{"formula": "amorphous mixed oxide of indium, gallium and zinc in the atomic proportions 10:1:1", "case": "In atom (bonded to 5 O; 3.94 Å from the defect) at interstitial H (charge +1; as a hydroxyl; nearest metals In at 2.5 Å, In at 2.6 Å, In at 2.6 Å, In at 2.7 Å and In at 3.2 Å)", "xc": "LAK on r2SCAN geometries", "remark": "such values missed their lab check, which had only other elements; a learned potential made the glass", "C_Q(¹¹⁵In) [MHz]": 153}
{"formula": "CH3CH2OH* → CH2CH2OH* + H* step on ruthenium(0001) carrying 3.1 preadsorbed N,N'-dimethylacetamidinate (Me-amd) ligands per nm²", "case": "1.59 nm² cell, Me-amd: N,N'-dimethylacetamidinate", "xc": "r2SCAN+rVV10//rev-vdW-DF2", "remark": "the same calculation in rev-vdW-DF2 missed its lab check on clean surfaces' barriers", "transition-state energy relative to the adsorbed reactant [eV]": 0.99, "reverse barrier height, Eb,rev, from products at infinite separation on the surface [eV]": 0.69, "ETS relative to the gas-phase reactant [eV]": 0.40}
{"formula": "O-modified W(110) (4.7 O nm⁻² added to the bare surface)", "case": "recoil ejection of WO2 from the surface, WO2 kicked as a unit along the outward surface normal, shared ligands included, bound by 10 W-W and 4 O-W bonds, W 1.15 Å below the topmost atom, 0.85 nm² supercell, T = 0 K, one 14.04 eV recoil trajectory", "xc": "r2SCAN molecular dynamics", "rise in potential energy 15.47 fs into the simulation [eV]": 2.30, "rise in potential energy 34.3 fs into the simulation [eV]": 3.95, "rise in potential energy 54.7 fs into the simulation [eV]": 5.36, "rise in potential energy 75.7 fs into the simulation [eV]": 7.08, "rise in potential energy 99.7 fs into the simulation [eV]": 9.36, "rise in potential energy 137.82 fs into the simulation [eV]": 11.30}
{"formula": "amorphous SiOₓ (x = 1.5) containing one interstitial Ti atom", "case": "q = 0, average of the lowest-energy sites of the cells", "xc": "HSE06 on r2SCAN geometries", "remark": "not checked against measurements; the glass is a bond-switching model; the glass settled further in some cells", "solution energy with a gas-phase Ti atom as reference [eV]": -2.51}